First-principles data

Formula & Space group & Theory & Remark & Result \\
\hline
orthorhombic PtV$_5$ & Cmmm & PET-MAD-S 1.6 (machine-learned potential) & - & Hill-averaged shear modulus G$_H$ 57.19 GPa; isotropic Young's modulus in the Voigt–Reuss–Hill (VRH) scheme 155.6 GPa; polycrystalline Poisson's ratio ν (Hill average) 0.360; longitudinal acoustic velocity (polycrystalline average) 5.338 km/s; isotropic aggregate V$_S$ 2.494 km/s; Debye temperature from elastic constants 350.8 K \\
cubic Ba$_2$FeO$_6$Ti & Fm$\bar{3}$m & DFT (PBEsol) & doubtful & Hill-averaged shear modulus G$_H$ 114.2 GPa; isotropic Young's modulus in the Voigt–Reuss–Hill (VRH) scheme 282.9 GPa; C$_{11}$ 306.7 GPa; C$_{12}$ 117.5 GPa; C$_{44}$ 129.5 GPa; polycrystalline Poisson's ratio ν (Hill average) 0.239 \\
rhombohedral Al$_4$As$_4$B$_3$P$_3$ & R3m & PET-OMAD-S (machine-learned potential) & - & Hill-averaged shear modulus G$_H$ 50.41 GPa; isotropic Young's modulus in the Voigt–Reuss–Hill (VRH) scheme 127.6 GPa; C$_{11}$ 149.4 GPa; C$_{12}$ 53.02 GPa; C$_{13}$ 50.74 GPa; C$_{33}$ 217.9 GPa \\
orthorhombic ordered Ta$_2$W$_{0.5}$Mo$_{0.5}$Pt & Amm2 & PET-OMAD-S (machine-learned potential) & - & Hill-averaged shear modulus G$_H$ 70.56 GPa; isotropic Young's modulus in the Voigt–Reuss–Hill (VRH) scheme 192.6 GPa; polycrystalline Poisson's ratio ν (Hill average) 0.365; longitudinal acoustic velocity (polycrystalline average) 4.344 km/s; isotropic aggregate V$_S$ 2.002 km/s; Debye temperature from elastic constants 264.1 K \\
tetragonal ordered SrMnSn$_{0.25}$Ge$_{0.75}$ & I4mm & DFT (r2SCAN) & not the ground state; doubtful & Hill-averaged shear modulus G$_H$ 31.64 GPa; isotropic Young's modulus in the Voigt–Reuss–Hill (VRH) scheme 76.38 GPa; maximum phonon frequency at Γ (simulation cell) 205.9 1/cm; polycrystalline Poisson's ratio ν (Hill average) 0.207; longitudinal acoustic velocity (polycrystalline average) 4.187 km/s; isotropic aggregate V$_S$ 2.546 km/s \\
MgBeGeSiAs4 & I-4 & SevenNet-0 (machine-learned potential) & - & Hill-averaged shear modulus G$_H$ 20.26 GPa; isotropic Young's modulus in the Voigt–Reuss–Hill (VRH) scheme 54.85 GPa; C$_{11}$ 83.05 GPa; C$_{12}$ 54.53 GPa; C$_{13}$ 50.88 GPa; C$_{33}$ 83.19 GPa \\
orthorhombic BeCl$_3$Cs & Cmc2$_1$ & PET-OMAD-S (machine-learned potential) & - & Hill-averaged shear modulus G$_H$ 4.30 GPa; isotropic Young's modulus in the Voigt–Reuss–Hill (VRH) scheme 11.18 GPa; polycrystalline Poisson's ratio ν (Hill average) 0.299; longitudinal acoustic velocity (polycrystalline average) 2.299 km/s; isotropic aggregate V$_S$ 1.231 km/s; Debye temperature from elastic constants 133.2 K \\
CaHf2Pt3 & P4/mmm & MACE-MPA-0 (machine-learned potential) & - & Hill-averaged shear modulus G$_H$ 41.20 GPa; isotropic Young's modulus in the Voigt–Reuss–Hill (VRH) scheme 109.9 GPa; C$_{11}$ 166.8 GPa; C$_{12}$ 95.36 GPa; C$_{13}$ 74.92 GPa; C$_{33}$ 166.7 GPa \\
tetragonal Hg$_3$S$_7$Zn$_4$ & I$\bar{4}$m2 & Stillinger-Weber (force field) & - & Hill-averaged shear modulus G$_H$ 21.97 GPa; isotropic Young's modulus in the Voigt–Reuss–Hill (VRH) scheme 60.21 GPa; C$_{11}$ 123.2 GPa; C$_{12}$ 52.70 GPa; C$_{13}$ 61.73 GPa; C$_{33}$ 99.86 GPa \\
hexagonal Al$_2$Pd & P$\bar{6}$2m & MACE-MPA-0 (machine-learned potential) & - & Hill-averaged shear modulus G$_H$ 42.45 GPa; isotropic Young's modulus in the Voigt–Reuss–Hill (VRH) scheme 114.2 GPa; C$_{11}$ 225.3 GPa; C$_{12}$ 121.7 GPa; C$_{13}$ 94.61 GPa; C$_{33}$ 120.0 GPa \\
orthorhombic B$_5$P$_4$Sb & Imm2 & DFT (PBEsol) & - & Hill-averaged shear modulus G$_H$ 141.1 GPa; isotropic Young's modulus in the Voigt–Reuss–Hill (VRH) scheme 323.9 GPa; polycrystalline Poisson's ratio ν (Hill average) 0.148; theoretical Vickers hardness (H$_v$, empirical model) 21.31 GPa; longitudinal acoustic velocity (polycrystalline average) 9.302 km/s \\
HfZrN2 & Pmma & PET-OMAD-S (machine-learned potential) & - & Hill-averaged shear modulus G$_H$ 148.3 GPa; isotropic Young's modulus in the Voigt–Reuss–Hill (VRH) scheme 367.9 GPa; polycrystalline Poisson's ratio ν (Hill average) 0.240; longitudinal acoustic velocity (polycrystalline average) 6.360 km/s; isotropic aggregate V$_S$ 3.720 km/s; Debye temperature from elastic constants 543.6 K \\
orthorhombic ordered Cd$_{0.75}$Zn$_{0.25}$Se$_{0.5}$Te$_{0.5}$ & Amm2 & DFT (LDA) & - & Hill-averaged shear modulus G$_H$ 17.77 GPa; isotropic Young's modulus in the Voigt–Reuss–Hill (VRH) scheme 47.88 GPa; polycrystalline Poisson's ratio ν (Hill average) 0.347; longitudinal acoustic velocity (polycrystalline average) 3.601 km/s; isotropic aggregate V$_S$ 1.741 km/s; Debye temperature from elastic constants 189.9 K \\
tetragonal Mo$_2$ReW & P4/mmm & PET-OMAD-S (machine-learned potential) & - & Hill-averaged shear modulus G$_H$ 105.8 GPa; isotropic Young's modulus in the Voigt–Reuss–Hill (VRH) scheme 283.5 GPa; C$_{11}$ 426.9 GPa; C$_{12}$ 230.3 GPa; C$_{13}$ 226.9 GPa; C$_{33}$ 429.0 GPa \\
Al3P2As & P3m1 & PET-OMat-S (machine-learned potential) & - & Hill-averaged shear modulus G$_H$ 44.13 GPa; isotropic Young's modulus in the Voigt–Reuss–Hill (VRH) scheme 111.1 GPa; C$_{11}$ 143.6 GPa; C$_{12}$ 47.73 GPa; C$_{13}$ 38.39 GPa; C$_{33}$ 153.5 GPa \\
hexagonal GaNiPt & P6$_3$/mmc & DFT (PBEsol) & - & Hill-averaged shear modulus G$_H$ 75.10 GPa; isotropic Young's modulus in the Voigt–Reuss–Hill (VRH) scheme 201.9 GPa; C$_{11}$ 338.8 GPa; C$_{12}$ 188.5 GPa; C$_{13}$ 125.0 GPa; C$_{33}$ 386.1 GPa \\
BaSrIn4O8 & Pm & MACE-MPA-0 (machine-learned potential) & - & Hill-averaged shear modulus G$_H$ 39.03 GPa; isotropic Young's modulus in the Voigt–Reuss–Hill (VRH) scheme 102.7 GPa; maximum phonon frequency at Γ (simulation cell) 532.6 1/cm; ΔE$_{mix}$ vs. P21/m BaIn$_2$O$_4$ and P21/m SrIn$_2$O$_4$ 8.572 meV per atom; polycrystalline Poisson's ratio ν (Hill average) 0.315; longitudinal acoustic velocity (polycrystalline average) 4.870 km/s \\
Mg2PtPd & I4/mmm & PET-MAD-S 1.6 (machine-learned potential) & doubtful: it relaxed to a cell whose proportions differ from the given one's by over 8% & Hill-averaged shear modulus G$_H$ 26.49 GPa; isotropic Young's modulus in the Voigt–Reuss–Hill (VRH) scheme 73.07 GPa; C$_{11}$ 169.4 GPa; C$_{12}$ 34.14 GPa; C$_{13}$ 97.72 GPa; C$_{33}$ 107.8 GPa \\
monoclinic AsBrSe & P2$_1$/m & rVV10 & - & Hill-averaged shear modulus G$_H$ 12.23 GPa; isotropic Young's modulus in the Voigt–Reuss–Hill (VRH) scheme 31.74 GPa; polycrystalline Poisson's ratio ν (Hill average) 0.298; directionally averaged hole effective mass (harmonic mean) 1.010 m0 \\
tetragonal ordered MgSn$_{0.5}$Si$_{0.5}$N$_2$ & I$\bar{4}$2m & PET-OMat-S+D3(BJ) (machine-learned potential) & - & Hill-averaged shear modulus G$_H$ 79.72 GPa; isotropic Young's modulus in the Voigt–Reuss–Hill (VRH) scheme 204.0 GPa; C$_{11}$ 208.0 GPa; C$_{12}$ 144.0 GPa; C$_{13}$ 111.1 GPa; C$_{33}$ 237.7 GPa \\
monoclinic Al$_2$As$_2$Ga$_2$GeSe & C2 & MACE-MPA-0+D3(BJ) (machine-learned potential) & - & Hill-averaged shear modulus G$_H$ 28.71 GPa; isotropic Young's modulus in the Voigt–Reuss–Hill (VRH) scheme 75.76 GPa; maximum phonon frequency at Γ (simulation cell) 346.1 1/cm; ΔE$_{mix}$ vs. I$\bar{4}$2m Ga$_4$GeAs$_2$Se and I$\bar{4}$2m Al$_4$GeAs$_2$Se -3.940 meV per atom; polycrystalline Poisson's ratio ν (Hill average) 0.320; longitudinal acoustic velocity (polycrystalline average) 4.937 km/s \\
monoclinic C$_2$O$_4$Si & C2/c & rVV10 & - & Hill-averaged shear modulus G$_H$ 6.68 GPa; isotropic Young's modulus in the Voigt–Reuss–Hill (VRH) scheme 17.61 GPa; polycrystalline Poisson's ratio ν (Hill average) 0.318 \\
Al$_{2}$CdCl$_{8}$Zn & P1, No. 1 & SevenNet-l3i5+D3(BJ) (machine-learned potential) & - & Hill-averaged shear modulus G$_H$ 5.61 GPa; isotropic Young's modulus in the Voigt–Reuss–Hill (VRH) scheme 13.84 GPa; maximum phonon frequency at Γ (simulation cell) 510.8 1/cm; ΔE$_{mix}$ vs. P$\bar{1}$ CdAlCl$_4$ and P$\bar{1}$ ZnAlCl$_4$ 0.907 meV per atom; polycrystalline Poisson's ratio ν (Hill average) 0.234 \\
GaAl3BAs5 & R3m & DFT (PBEsol) & - & Hill-averaged shear modulus G$_H$ 43.08 GPa; isotropic Young's modulus in the Voigt–Reuss–Hill (VRH) scheme 109.0 GPa; C$_{11}$ 135.1 GPa; C$_{12}$ 48.15 GPa; C$_{13}$ 40.91 GPa \\